Task: estimate the BLYP result for RhAuAg4 (Pmmm) (remark: doubtful: it includes the strain energy of another functional's geometry).
Answer: formation energy from the elements 0.21 eV/atom

Q: What does SevenNet-l3i5 (machine-learned potential) give for CGe9 (R3m)?
A: The formation energy from the elements is 0.26 eV/atom.

Task: estimate the hybrid DFT (HSE06) result for Al2As2BSb (Pm).
Answer: formation energy from the elements -0.24 eV/atom

Q: What does DFT (PBEsol) give for Ge2MgS2Se (Immm)?
A: The formation energy from the elements is -0.62 eV/atom.

Task: estimate the DFT (r2SCAN) result for CSnTi2 (R3m).
Answer: formation energy from the elements -0.81 eV/atom

Task: estimate the TPSS result for Al3Ni2Y (P6/mmm).
Answer: formation energy from the elements -0.63 eV/atom

Q: What does DFT (PBEsol) give for GeNi3Zr8 (P422)?
A: The formation energy from the elements is -0.42 eV/atom.

Task: estimate the hybrid DFT (HSE06) result for Cu2Ni5Pd (I4/mmm) (remark: doubtful).
Answer: formation energy from the elements -0.07 eV/atom

Q: What does SevenNet-0 (machine-learned potential) give for FHOZn (Pmn21)?
A: The formation energy from the elements is -1.65 eV/atom.

Task: estimate the BEEF-vdW result for N2PbTiZr (Cmcm).
Answer: formation energy from the elements -0.88 eV/atom

Task: estimate the DFT (PBEsol) result for Ge4Mn (Im-3m).
Answer: formation energy from the elements 0.14 eV/atom

Task: estimate the DFT (r2SCAN) result for B3NP2 (Imm2).
Answer: formation energy from the elements -0.43 eV/atom

Q: What does DFT (LDA) give for In3N2PSc6 (C2/m) (remark: doubtful: it includes the strain energy of another functional's geometry)?
A: The formation energy from the elements is -1.24 eV/atom.

Task: estimate the DFT (PBEsol) result for AlMo2Ti3 (P4/mmm).
Answer: formation energy from the elements -0.24 eV/atom

Task: estimate the optB88-vdW result for MnS4Se2W2 (P3m1) (remark: not the ground state; doubtful: it includes the strain energy of another functional's geometry).
Answer: formation energy from the elements -0.75 eV/atom

Q: What does DFT (LDA) give for LaMg4Y (F-43m)?
A: The formation energy from the elements is -0.08 eV/atom.